First-principles data

compound  symmetry  functional  E_f [eV/atom]
zircon-type yttrium chromate(V)  -  r2SCAN+rVV10  -2.87
intermetallic Fe2MnGa  #225  r²SCAN  -0.05
D022 NbAl3  I4/mmm  HSEsol  -0.53
Cu2CdSiS4  Pmn21  SCAN  -0.63